DFT results

At the r2SCAN+rVV10 level, CdN₂H₆Cl₂ (Cmm2) shows a density ρ of 2.77 g cm⁻³, an energy relative to the most stable decomposition products of -59 meV atom⁻¹ and a crystal binding energy relative to isolated atoms of 3.24 eV atom⁻¹. According to r2SCAN+rVV10, Li₈N₆O₂₀ (P2₁/c) has a density ρ of 2.43 g cm⁻³, an energy relative to the most stable decomposition products of 18 meV atom⁻¹ and a crystal binding energy relative to isolated atoms of 4.01 eV atom⁻¹. At the DFT-r2SCAN level, Zr₂PbCaO₆ (Pmc2₁) shows a density ρ of 6.42 g cm⁻³ and a crystal binding energy relative to isolated atoms of 6.48 eV atom⁻¹. According to DFT-r2SCAN, Be₃ZnTe₄ (P-43m) has a density ρ of 5.19 g cm⁻³, an energy relative to the most stable decomposition products of 17 meV atom⁻¹ and a crystal binding energy relative to isolated atoms of 3.22 eV atom⁻¹. At the vdW-DF-cx level, Ba3LaTl2Pb6 (P-3m1) shows a density ρ of 8.84 g cm⁻³, an energy relative to the most stable decomposition products of 58 meV atom⁻¹ and a DOS at the Fermi level of 0.312 per eV per atom. According to DFT-r2SCAN, CsK6GaAs2 (C2/m) has a density ρ of 1.76 g cm⁻³ and a crystal binding energy relative to isolated atoms of 1.78 eV atom⁻¹. According to r2SCAN+U, MnHfO3 (R-3) has a density ρ of 7.66 g cm⁻³ and an energy relative to the most stable decomposition products of 31 meV atom⁻¹. According to DFT-r2SCAN, Ni₂Fe (P4/mmm) has a density ρ of 8.78 g cm⁻³, an energy relative to the most stable decomposition products of 0 meV atom⁻¹, a crystal binding energy relative to isolated atoms of 4.76 eV atom⁻¹ and a DOS at the Fermi level of 0.51 per eV per atom. When Ni2Fe (awaruite, Pm-3m) is measured, the density is 8.1 g/cm³ (natural mineral, specific gravity, minor Co, S and SiO2). According to r2SCAN+rVV10, LaSr₇Si₁₆ (Cmmm) has a density ρ of 3.69 g cm⁻³, an energy relative to the most stable decomposition products of 59 meV atom⁻¹, a crystal binding energy relative to isolated atoms of 4.38 eV atom⁻¹ and a DOS at the Fermi level of 0.43 per eV per atom. According to DFT-r2SCAN, SnIn₂Ni₃ (P6/mmm) has a density ρ of 8.55 g cm⁻³, an energy relative to the most stable decomposition products of 4 meV atom⁻¹, a crystal binding energy relative to isolated atoms of 3.89 eV atom⁻¹ and a DOS at the Fermi level of 0.59 per eV per atom. At the DFT-r2SCAN level, Nb₂Sc (P-3m1) shows a density ρ of 6.56 g cm⁻³, an energy relative to the most stable decomposition products of 125 meV atom⁻¹, a crystal binding energy relative to isolated atoms of 5.51 eV atom⁻¹ and a DOS at the Fermi level of 1.26 per eV per atom. At the r2SCAN+rVV10 level, ScTiN2 (R-3m) shows a density ρ of 4.90 g cm⁻³, an energy relative to the most stable decomposition products of -2 meV atom⁻¹, a crystal binding energy relative to isolated atoms of 6.83 eV atom⁻¹ and a DOS at the Fermi level of 0.32 per eV per atom. According to vdW-DF3-opt2, GaGeAsS (P-6m2) has a density ρ of 4.42 g cm⁻³ and an energy relative to the most stable decomposition products of 32 meV atom⁻¹. According to DFT-r2SCAN, Na4WO5 (P21/c) has a density ρ of 5.03 g cm⁻³, an energy relative to the most stable decomposition products of -136 meV atom⁻¹ and a crystal binding energy relative to isolated atoms of 4.83 eV atom⁻¹. According to r2SCAN+rVV10, Sc₃Se₄ (C2/m) has a density ρ of 4.74 g cm⁻³, an energy relative to the most stable decomposition products of -11 meV atom⁻¹, a crystal binding energy relative to isolated atoms of 5.33 eV atom⁻¹ and a DOS at the Fermi level of 0.33 per eV per atom. According to DFT-r2SCAN, LaNb11WO29 (Cm) has a density ρ of 5.17 g cm⁻³, an energy relative to the most stable decomposition products of 51 meV atom⁻¹, a crystal binding energy relative to isolated atoms of 6.78 eV atom⁻¹ and a DOS at the Fermi level of 0.20 per eV per atom.